When GeSi2C2Sn in P3m1 is calculated with DFT (PBEsol), the density of states within about 0.2 eV of the Fermi energy is 0.131 states/eV per atom.

When Mg3Cd4S2Se5 in R3m (on the lattice of Mg3Zn4S2Se5) is calculated with DFT (PBE), the average nearest-neighbor distance is 2.473 Å and the average of the 4 shortest interatomic distances from the Cd site is 2.531 Å.